Ca3BN3 [P4/mmm] (temperature: 300) was studied in PET-MAD, anharmonic (SCPH), static frequency at 300 K, on a structure that the potential relaxed and DFT didn't, where its lowest static optical phonon frequency at Γ (SCPH, ML potential, 300 K) equals 115 1/cm.